When SiGe3O8 (space group P3m1) is calculated with MACE-MPA-0+D3(BJ) (machine-learned potential) (remark: doubtful: the cell and its end members may not have kept one structure), the excess enthalpy over a mechanical mixture of P63/mmc SiO2 and P63/mmc GeO2 is 8.327 meV/atom. When SiGeO4 (space group No. 186) is calculated with HSE06 (remark: doubtful: it includes the strain energy of another functional's geometry), the excess enthalpy over a mechanical mixture of P63/mmc SiO2 and P63/mmc GeO2 is 5.289 meV/atom. We ran PBEsol+D3(BJ) on Si3GeO8 (space group P3m1) (remark: doubtful: it includes the strain energy of another functional's geometry) and found that its excess enthalpy over a mechanical mixture of P63/mmc SiO2 and P63/mmc GeO2 is 14.30 meV/atom.